Within r²SCAN+rVV10, orthorhombic In2Te2S in Imm2 is found to have a mean Bader charge on indium atoms of 0.96 e, a mean Bader charge on tellurium atoms of -0.52 e and a mean Bader charge on sulfur atoms of -0.87 e.

Within r²SCAN+rVV10 shifted to the HSE06 gap, triclinic C12H16N2O4 in P-1 is found to have a long-wavelength limit of the optical refractive index n_∞ of 1.80, a high-frequency dielectric constant of 3.24, a n(589 nm) of 1.92, a zero-frequency electronic birefringence Δn(0) of 0.464, a birefringence value (Δn) at λ = 589 nm of 0.567 and a threshold energy for direct absorption of 1 per micrometer of 2.68 eV.

L12 AgAu3 in Pm-3m was studied in r2SCAN meta-GGA, where its Im ε_inter at ħω = 3 eV equals 7.9 and its Im ε_inter at ħω = 5 eV equals 4.2.

wurtz-stannite Li2CdGeO4 was studied in r2SCAN meta-GGA, where its band gap pressure coefficient equals 19.4 meV/GPa, its calculated derivative of the band gap with respect to ln V equals -1.52 eV, its calculated direct-gap volume deformation potential a_V equals -1.88 eV and its K equals 78.3 GPa.

orthorhombic ZrFeZn2 intermetallic in Cmcm was studied in r2SCAN meta-GGA, where its mean Bader charge on zirconium atoms equals 1.43 e, its mean Bader charge on iron atoms equals -0.45 e and its mean Bader charge on zinc atoms equals -0.49 e.

Within HSE06 hybrid DFT, TlCuZrF7 in Cmcm is found to have a calculated band gap of 4.15 eV.

rhombohedral Li5NCl2 in R-3m was studied in r2SCAN meta-GGA, where its E(VB) − E(VB−1) equals 0.00 eV.

Within r²SCAN+rVV10, tetragonal BaAu4Bi2 intermetallic in I4/mmm is found to have a Ba 5d PDOS at E_F (states/eV/Ba atom) of 0.43, an Au 5d PDOS at E_F (states/eV/Au atom) of 0.077, a Bi 6s PDOS at E_F (states/eV/Bi atom) of 0.040 and a Bi 6p PDOS at E_F (states/eV/Bi atom) of 0.46.

Within r²SCAN+rVV10, monoclinic lead palladium neptunium selenide PbPdNpSe3 in P2_1/m is found to have a mean Bader atomic volume of lead of 24.8 Å³, a mean Bader atomic volume of palladium of 18.8 Å³, a mean Bader atomic volume of neptunium of 20.6 Å³ and a mean Bader atomic volume of selenium of 29.9 Å³.

orthorhombic cesium holmium beryllium sulfide CsHoBeS3 in Cmcm was studied in r²SCAN+rVV10, where its conduction-band density-of-states effective mass equals 0.77 m0, its effective density of states at the conduction band edge at 300 K equals 1.7e+19 cm⁻³, its gap to the next-higher conduction band equals 0.36 eV, its effective mass (holes) equals 0.91 m0, its hole density-of-states effective mass equals 1.8 m0 and its N_v at 300 K equals 6e+19 cm⁻³.

tetragonal yttrium iridium indium silicide Y2Ir4InSi3 in P-4m2 was studied in r2SCAN meta-GGA, where its real part ε_1 of the complex permittivity for 633 nm light equals 0.54 and its optical dielectric constant (imaginary part, 633 nm) equals 17.

Within r2SCAN meta-GGA, tetragonal indium hafnium iridium oxide InHfIrO6 in P4_2nm is found to have a hull distance of 71 meV per atom, a cohesive energy E_c of 5.69 eV per atom, a D_calc of 8.86 g/cc and a formation energy with SOC of -2.042 eV per atom.

Ba3CoSb2O9 in P63/mmc was studied in r²SCAN+U shifted to the HSE06 gap, where its long-wavelength limit of the optical refractive index n_∞ equals 1.96, its high-frequency dielectric constant equals 3.85, its n(589 nm) equals 2.00, its zero-frequency electronic birefringence Δn(0) equals 0.009, its birefringence value (Δn) at λ = 589 nm equals 0.010 and its Abbe number V_d equals 35.

Within r2SCAN meta-GGA, tetragonal Ta3MoFe2 intermetallic in P4/mmm is found to have a relative change in magnetic moment per unit volumetric strain, (dM/M)/(dV/V) of 2.28 and a K of 219 GPa.

tetragonal calcium iridium zinc germanide Ca2IrZn3Ge4 in P-4m2 was studied in r2SCAN meta-GGA, where its mean Bader charge on calcium atoms equals 1.41 e, its mean Bader charge on iridium atoms equals -1.11 e, its mean Bader charge on zinc atoms equals 0.03 e and its mean Bader charge on germanium atoms equals -0.45 e.

Sc7Zr5 in Cm was studied in r2SCAN meta-GGA, where its Sc 3d PDOS at E_F (states/eV/Sc atom) equals 0.95 and its Zr 4d PDOS at E_F (states/eV/Zr atom) equals 0.97.